First-principles data

rev-vdW-DF2 run on splitting of surface-bound AlCl3 into adsorbed AlCl2 and one chlorine adatom on the aluminum-terminated (110) face of Al3Ta precovered with 15.1 fluorine atoms per square nanometer, 1.4 nm² cell (remark: the surface itself rearranges; counts from the reactant's rearranged layer; the search may have missed a lower arrangement of the layer; may include a further rebuilding of the surface) finished: Al-Cl bond length in the transition state (breaking bond) = 2.61 Å, ν‡ (magnitude of the imaginary frequency, fixed slab) = 74 cm-1, transition-state net Bader charge of the adsorbate = 0.10 e, E_ZPE(TS) − E_ZPE(IS) = -0.01 eV
rev-vdW-DF2 run on reaction AlCpCl2* → AlCpCl* + Cl* on Al/Cu-terminated θ-CuAl2(101) finished: Al-Cl bond length in the transition state (breaking bond) = 2.99 Å, ν‡ (magnitude of the imaginary frequency, fixed slab) = 71 cm-1, transition-state net Bader charge of the adsorbate = -0.42 e, E_ZPE(TS) − E_ZPE(IS) = 0.00 eV
rev-vdW-DF2 run on Al(CH3)Cl* dissociation to Al(CH3)* + Cl* at the (111) surface of nickel (remark: the saddle is mainly another motion than the bond's breaking) finished: Al-Cl bond length in the transition state (breaking bond) = 2.37 Å, ν‡ (magnitude of the imaginary frequency, fixed slab) = 38 cm-1, transition-state net Bader charge of the adsorbate = 0.64 e, E_ZPE(TS) − E_ZPE(IS) = -0.01 eV
rev-vdW-DF2 run on surface reaction Al(CH3CH(CH2)CH3)Cl(ads) → Al(CH3CH(CH2)CH3)(ads) + Cl(ads) on RuAl(110) with Al/Ru termination finished: Al-Cl bond length in the transition state (breaking bond) = 2.65 Å, ν‡ (magnitude of the imaginary frequency, fixed slab) = 60 cm-1, transition-state net Bader charge of the adsorbate = 0.43 e, E_ZPE(TS) − E_ZPE(IS) = 0.03 eV